crystal; system; functional; remark; pseudocubic short-axis length [Å]; bpc (apc ≤ bpc ≤ cpc) [Å]; longest pseudocubic axis [Å]
lutetium and niobium co-doped HfO2, antipolar orthorhombic phase (Pbca), at 3.12% and 3.12% of cation sites, respectively; no applied stress, one SQS realization with cell contents Hf30LuNbO64; DFT-LDA; not checked against measurements; 4.950; 5.003; 5.178
yttrium and niobium co-doped ZrO2, antipolar orthorhombic phase (Pbca), at 6.25% and 6.25% of cation sites, respectively; no applied stress, one SQS realization with cell contents Zr28Y2Nb2O64; r²SCAN; not checked against measurements; 5.053; 5.106; 5.272
Sc-doped tetragonal (P42/nmc) Hf0.5Zr0.5O2 with Sc on 6.25% of cation sites and compensating vacancies on 1.56% of O sites; polar-phase (001) in-plane lattice, ε∥ = -2%, this phase in its lowest-energy epitaxial orientation, single quasirandom Hf15Zr15Sc2O63 supercell; r2SCAN+rVV10; not checked against measurements; 4.939; 5.100; 5.136
non-polar Pbcn phase of HfO2 with 6.25% of the cations replaced by Si; polar-phase (001) in-plane lattice, ε∥ = -3%, this phase in its lowest-energy epitaxial orientation, single quasirandom Hf30Si2O64 supercell; r²SCAN; not checked against measurements; 4.847; 5.139; 5.694
vacancy-compensated N-doped ZrO2 in the antipolar Pbca phase (anion sites 3.12% N, O sites 1.56% vacant); fully relaxed Zr32O61N2 supercell; GGA-PBEsol; not checked against measurements; 5.029; 5.092; 5.244
tetragonal P42/nmc ZrO2 co-doped with La on 6.25% of cation sites and F on 3.12% of anion sites; no applied stress, one SQS realization with cell contents Zr30La2O62F2; DFT-LDA; not checked against measurements; 5.067; 5.089; 5.143
6.25% Ce-substituted monoclinic ZrO2, P21/c, with dopant layers occupying successive neighbouring cation planes perpendicular to c of the polar phase; fully relaxed Zr30Ce2O64 supercell; HSE; not checked against measurements; 5.177; 5.212; 5.355
ZrO2 with the monoclinic P21/c structure, Sr acceptors on 3.12% of the cation sublattice, O-site vacancies (1.56%) providing charge compensation; no applied stress, one SQS realization with cell contents Zr31SrO63; HSE; not checked against measurements; 5.161; 5.213; 5.334
non-polar Pbcn phase of Hf0.5Zr0.5O2 with 6.25% of the cations replaced by C; no applied stress, one SQS realization with cell contents Hf15Zr15C2O64; r2SCAN+rVV10; not checked against measurements; 4.910; 5.211; 5.713
monoclinic P21/c phase of Hf0.75Zr0.25O2 with 1.56% uncompensated vacancies on the O sublattice; no applied stress, one SQS realization with cell contents Hf24Zr8O63; r2SCAN+rVV10; not checked against measurements; 5.097; 5.199; 5.255
Al-doped antipolar orthorhombic Pbca ZrO2 with 6.25% Al on the cation sites and 1.56% charge-compensating O vacancies on the O sites; polar-phase (001) in-plane lattice, ε∥ = -3%, this phase in its lowest-energy epitaxial orientation, single quasirandom Zr30Al2O63 supercell; r2SCAN+rVV10; not checked against measurements; 4.892; 5.099; 5.277
non-polar orthorhombic (Pbcn) HfO2 with Al on 12.5% of the cation sites, Ge on 6.25% of the cation sites and compensating vacancies on 3.12% of the O sites; stress-free, one quasi-random Hf26Al4Ge2O62 cell; r2SCAN+rVV10; not checked against measurements; 4.852; 5.123; 5.593